First-principles data

- Ce3Pm4SmN8 [R-3m]: r2SCAN net moment μ_net not counting the 4f electrons of Pm and Sm 0.00 μB per formula unit